According to HSE06, V_O–H complex near the a-Al2O3/a-InGaZnO4 interface (2.0 Å from interface 2 on the amorphous Al2O3 side) (remark: one site in one model; a lower structure may be missing; the passivant doesn't stay bonded at the defect; includes a wider rearrangement of the stack; not checked against measurements) has a binding energy (positive if bound) relative to a free H atom (charge +2 before and after) of 1.16 eV.
At the rev-vdW-DF2//r2SCAN+rVV10 level, gaseous AlF(CH3)2 (remark: only r2SCAN+rVV10 has a lab check's verdict) shows a dimerisation energy (per dimer, negative if bound) of -1.77 eV.